First-principles data

Task: estimate the HSE06 result for the (010) surface of monoclinic Mg$_{2}$AgInSe$_{4}$ (space group Cm) (4.3-Å-thick slab).
Answer: mean nearest-neighbour distance 2.502 Å, film thickness t from the outermost nuclear positions 3.084 Å and shortest interatomic contact 2.458 Å

Task: estimate the PBEsol result for the (110) surface of antifluorite lithium sulphide (space group Fm$\bar{3}$m) (8.0-Å-thick slab).
Answer: mean nearest-neighbour distance 2.389 Å, film thickness t from the outermost nuclear positions 5.894 Å and shortest interatomic contact 2.371 Å

Task: estimate the PBEsol result for the (010) surface of orthorhombic La$_{2}$NiSn$_{4}$ (space group Amm2) (4.5-Å-thick slab).
Answer: mean nearest-neighbour distance 2.771 Å, film thickness t from the outermost nuclear positions 3.351 Å and shortest interatomic contact 2.542 Å

Task: estimate the HSE06 result for the (010) surface of monoclinic Ba$_{2}$SbSnP (space group P2$_{1}$/m) (9.2-Å-thick slab).
Answer: mean nearest-neighbour distance 2.830 Å, film thickness t from the outermost nuclear positions 7.447 Å and shortest interatomic contact 2.458 Å

Task: estimate the r²SCAN result for the (001) surface of orthorhombic AgCu$_{3}$ (space group Imma) (14.7-Å-thick slab).
Answer: mean nearest-neighbour distance 2.541 Å, film thickness t from the outermost nuclear positions 13.06 Å and shortest interatomic contact 2.470 Å

Task: estimate the r²SCAN result for the (110) surface of cubic Sc$_{2}$IrCo (space group Fm$\bar{3}$m) (4.4-Å-thick slab).
Answer: mean nearest-neighbour distance 2.599 Å, film thickness t from the outermost nuclear positions 2.387 Å and shortest interatomic contact 2.596 Å

Q: What does r²SCAN give for the (010) surface of orthorhombic Mg$_{4}$La$_{2}$PtPd (space group Amm2) (4.3-Å-thick slab)?
A: The mean nearest-neighbour distance is 2.653 Å, the film thickness t from the outermost nuclear positions is 2.669 Å and the shortest interatomic contact is 2.621 Å.

Q: What does r²SCAN give for the (001) surface of V11Co (space group Immm) (6.1 Å film)?
A: The mean nearest-neighbour distance is 2.475 Å, the film thickness t from the outermost nuclear positions is 3.994 Å and the shortest interatomic contact is 2.473 Å.